Simulation summary

## monoclinic Hf3FeCo2Pt6 (C2/m)
HSE06 hybrid DFT results
net magnetic moment: 0.5 μB/atom